Simulation summary

1. NaLi3Cu2Sn2 (I-42d): DFT (r2SCAN) magnetic moment per atom 0.00 μB per atom
2. Cl₄MgNaRb (P2₁/c): DFT (r2SCAN) magnetic moment per atom 0.00 μB per atom
3. CoH₆K₂Li (Fm3̄m): r²SCAN+rVV10 magnetic moment per atom 0.00 μB per atom
4. AuGaTe₄Zn₂ (I4̄2m): r²SCAN+rVV10 magnetic moment per atom 0.00 μB per atom
5. KZn2O2 (I4/mmm): DFT (r2SCAN) magnetic moment per atom 0.00 μB per atom
6. HNa₃Te (Pnma): DFT (r2SCAN) magnetic moment per atom 0.00 μB per atom
7. CdCl₄Zn (P4̄2m): HSE06+D3 magnetic moment per atom 0.00 μB per atom
8. Zr3BeB5 (P2/m): DFT (r2SCAN) magnetic moment per atom 0.00 μB per atom
9. Al₄Co₃Fe₃Si₂ (Imm2): DFT (PBEsol) magnetic moment per atom 0.00 μB per atom
10. O₈SmTlW₂ (C2/c): r²SCAN+rVV10 (remark: 4f moments left out) magnetic moment per atom 0.00 μB per atom
11. MoN₄ReTa₄ (Cmmm): DFT (r2SCAN) magnetic moment per atom 0.00 μB per atom
12. Ga₂Ir₃S₂ (R3̄m): r²SCAN+rVV10 magnetic moment per atom 0.00 μB per atom
13. corundum-type Mg₄O₉Ta₂ (P3̄c1): DFT (r2SCAN) magnetic moment per atom 0.00 μB per atom
14. O₂₃Pb₈Ti₈ (Pm): r²SCAN+U magnetic moment per atom 0.00 μB per atom
15. LuNi₂O₄ (Fd3̄m): DFT (r2SCAN) magnetic moment per atom 0.43 μB per atom
16. AgBi₂Cu₃O₇ (P2/m): DFT (r2SCAN) (remark: the magnetic order is undecided) magnetic moment per atom 0.06 μB per atom